NbMoC2 (niobium molybdenum carbide) in No. 164; PET-MAD-S 1.6 (machine-learned potential); bulk elastic modulus 277 GPa
MoO3-II in No. 11, free-standing 2D crystal, 1L nanosheet; HSEsol; calculated energy band gap 3.1 eV; vs lab value: bulk MoO3 (Pnma): band gap 2.9 eV
Ti3Co3Ge2Si in No. 143, Al incorporated on the Ge sublattice (Al(Ge)) (next to 6 Co and 3 Ti), 1 of 6 replaced; PET-OMAD-S (machine-learned potential); substitutional energy 0.6 eV
TiN (titanium nitride) in No. 194, neutral Ti vacancy (V(Ti)), 48-atom supercell, N-rich conditions; DFT (LDA) (remark: doubtful: it includes the strain energy of another functional's geometry); defect formation enthalpy ΔHf 1.0 eV
ilmenite-type LiNbO3 in R-3, (0001) surface, 18.9 Å film; PW91; calculated energy band gap 3.8 eV; vs lab value: bulk LiNbO3 (R3c): band gap 4.0 eV (approximate)
L10 MnGa in P4/mmm, (110) surface, 11.3 Å film; DFT-PBEsol; magnetization M 1.3 μ_B/atom
CdZn2O3 (cadmium zinc oxide) in No. 156, neutral O vacancy (V(O)) (site 5 of 6), periodic cell with 48 atoms; DFT-PBEsol; calculated ε(lowest unoccupied) − ε(highest occupied) 0.000 eV
Bi3Sb3Se3TeS5, free-standing 2D crystal; PET-OMat-S (machine-learned potential); formation energy -0.3 eV/atom
Y2Sc2InN5 (yttrium scandium indium nitride) in No. 12; PET-OMat-S (machine-learned potential) (remark: without LO-TO splitting); maximum zone-center phonon frequency (no LO-TO splitting) 575 1/cm
AuInSn intermetallic in No. 107, (110) slab, 11.6 Å thick film; DFT-PBE; density of states within about 0.2 eV of the Fermi energy 0.416 states/eV per atom
Lu2O3 (lutetium oxide) in No. 164; DFT-PBEsol; lattice constant a 3.528 Å; unit-cell parameter c 5.645 Å; ρ_calc 10.86 g/cm³; average nearest-neighbor distance 2.192 Å; minimum interatomic distance 2.121 Å; vs lab value: Lu2O3 (cubic, Ia-3): density 9.41 g/cm³ (298 K)
Hf8Al3Ge (hafnium aluminum germanide) in No. 89, Zn incorporated on the Al sublattice (Zn(Al)) (site 2 of 3), 1 of 6 replaced; DFT-PBEsol; lattice constant a 6.664 Å; unit-cell parameter c 5.236 Å; mean dopant-site bond length (CN = 10) 2.782 Å; per-atom volume change ΔV/V0 -0.469 %
MnSe2 (manganese selenide), (001) thin film, ≈9 Å thick, Se → Te substitution at the outermost Se sites; DFT-PBE; density of states within about 0.2 eV of the Fermi energy 0.575 states/eV per atom; electron spin polarization in an energy window around EF -29.38 %; largest single-site spin moment (m_max) 3.502 μ_B
rutile VO2 in No. 136; DFT-PBEsol; lattice constant a 4.538 Å; unit-cell parameter c 2.805 Å; ρ_calc 4.768 g/cm³; average nearest-neighbor distance 1.905 Å; minimum interatomic distance 1.905 Å; vs lab value: a = 4.555, c = 2.851 Å (rutile, metallic phase, above 340 K), density 4.65 g/cm³ (tetragonal, theoretical density)
kotulskite (PdTe) in No. 194, (11-20) slab, 10.5 Å thick film; DFT-PBE; work function Φ 4.7 eV
NbWSi4 (niobium tungsten silicide) in No. 12, neutral Si vacancy (V(Si)) (next to 2 Nb, 5 Si and 3 W), pure-element reservoirs, 36-atom supercell; DFT-PBE; defect formation enthalpy ΔHf 3.0 eV
K2PtCl4 in P4/mmm, neutral Pt vacancy, 28-atom cell; WC; total spin magnetic moment of the cell 2 μ_B; largest single-site spin moment (m_max) 0.330 μ_B
In3Se2S in No. 8, free-standing 2D crystal, 1L nanosheet; DFT (LDA); calculated direct gap Eg,dir 1.589 eV
CoAgIr intermetallic in No. 44; DFT-PBE; density of states within about 0.2 eV of the Fermi energy 0.871 states/eV per atom; mean Fermi velocity ⟨vF⟩ 3.167 10⁵ m/s; electron spin polarization in an energy window around EF -8.88 %; largest single-site spin moment (m_max) 1.623 μ_B
ordered Zr0.5Ti0.5Si in No. 31; PET-OMat-S (machine-learned potential); formation energy -0.8 eV/atom
SiGe in Cm, neutral H interstitial, 32-atom cell, Ge-rich; DFT-PBEsol; defect formation enthalpy ΔHf 1.4 eV
WPb2 intermetallic in No. 180, (0001) slab, 5.0 Å thick film; DFT-PBE; density of states within about 0.2 eV of the Fermi energy 1.005 states/eV per atom
ZrTi3N4 in C2/m, (010) surface, 7.7 Å film; DFT-PBEsol; density of states within about 0.2 eV of the Fermi energy 0.531 states/eV per atom
Ta2Se (tantalum selenide) in No. 129, neutral Se vacancy (V(Se)), periodic cell with 24 atoms; PBE+D3(BJ); density of states within about 0.4 eV of the Fermi energy 0.551 states/eV per atom
wurtzite CuCl in No. 186, (11-20) slab, 5.6 Å thick film; PBE+D3(BJ); conduction band minimum below the vacuum level 3.3 eV
W3GeSi5 in No. 42; MACE-MPA-0 (machine-learned potential); G_VRH 188.6 GPa; Hill-averaged Young's modulus 464.2 GPa
ordered Ta0.25Nb0.75 in No. 225, (110) slab, 7.0 Å thick film; DFT-PBEsol (remark: doubtful: it includes the strain energy of another functional's geometry); surface energy σ 2.4 J/m²
BiSb5Te6 in No. 156, S incorporated on the Te sublattice (S(Te)) (site 1 of 6), 1 of 18 replaced; PBE+D3 (remark: doubtful: it includes the strain energy of another functional's geometry); substitutional energy 0.0 eV
HfPtS2Se2 in No. 6, free-standing 2D crystal, 1L nanosheet; HSE06@PBE (remark: doubtful); conduction band minimum below the vacuum level 5.0 eV
B2 CoAl in Pm-3m, neutral Co vacancy, 32-atom cell, Al-rich; SevenNet-0 (machine-learned potential); defect formation enthalpy ΔHf -0.1 eV
TiSnS2Se2 in No. 10; PBE+D3(BJ); formation energy -0.8 eV/atom
AuInTe2 (gold indium telluride) in No. 156; PET-OMat-S (machine-learned potential); softest optical mode frequency at q = 0 (negative if unstable) 21.49 1/cm